Calculated properties

We ran r2SCAN+rVV10 on tetragonal Eu3Bi2S4F4 (I4/mmm) and found that its average volume per atom is 20 Å^3/atom. When SeO2 (P42/mbc) is calculated with G0W0@r2SCAN, the offset of the lowest direct bandgap above the fundamental bandgap in one-shot GW before excitonic corrections is 0.28 eV. We ran r2SCAN+rVV10 on orthorhombic K2HgTe2 (Ibam) and found that its heat of formation is -0.9 eV/atom. We ran r2SCAN+U+rVV10 on CuCdVO4 (Cmcm) and found that its net magnetic moment μ is 0.0 Bohr magnetons per atom. When neutral V_Ni in orthorhombic SrNiIr (Imma) is calculated with r2SCAN, the ΔM_tot per vacancy is -0.18 Bohr magnetons. We ran r2SCAN on Zn3V2O8 (Cmce) and found that its self-trapped electron level depth is 1.32 eV, its EST (electron) is 0.53 eV and its depth of the self-trapped electron level on V is 1.32 eV. When tetragonal La2Pd2O5 (P4_2/m) is calculated with r2SCAN, the density is 7.49 g/cm3, the E_hull (compound itself excluded from the hull) is -60 meV/atom and the cohesion energy is 5.76 eV/atom. Experiment gives it a density of 7.555 g/cm³ (powder, X-ray). We ran r2SCAN on cubic SmPd3Te4 (Pm-3n) and found that its average volume per atom is 26 Å^3/atom. When PbSn(BO3)2 (R-3) is calculated with G0W0@r2SCAN (with r2SCAN's spin-orbit coupling added), the calculated lowest direct energy gap at the G0W0 level including spin–orbit interaction is 6.27 eV and the calculated minimum direct gap minus fundamental gap from G0W0 with spin-orbit coupling is 0.67 eV. We ran r2SCAN+rVV10 on monoclinic LiSi2As3 (Cc) and found that its heat of formation is -0.3 eV/atom. When orthorhombic Nd4O4S3 (Amm2) is calculated with r2SCAN+rVV10, the electron density-of-states effective mass is 0.84 m0, the DOS effective mass md* for holes is 1.65 m0, the smallest vertical gap to the next band up among states near the conduction band edge is 0.88 eV, the lightest principal electron mass is 0.18 m0, the electron effective mass in the heaviest direction is 2.98 m0 and the splitting between the spin-up and spin-down conduction band minima is 0.00 eV. We ran r2SCAN on a (110)-oriented surface of monoclinic Ca15CdGe16O48 (Cm) and found that its surface energy γ is 1.3 J/m2. When monoclinic CuZn7Ni8O16 (C2/m) is calculated with r2SCAN+U, the density is 6.86 g/cm3 and the E_hull (compound itself excluded from the hull) is 68 meV/atom. We ran r2SCAN, for its lowest face on cubic PtGaGe (F-43m) and found that its surface energy is 0.87 J/m2 and its work function is 4.63 eV. When cubic Hf3Zn3N (Fd-3m) is calculated with r2SCAN, the modulus of rigidity is 95 GPa and the Young's modulus is 235 GPa. We ran RPBE on the (010) surface of TaRu6Ga5 (Cmmm) and found that its H adsorption energy (RPBE) is -0.35 eV, its S adsorption energy (RPBE) is -1.474 eV and its RPBE adsorption energy difference E_ads(H) − E_ads(S) is 1.12 eV.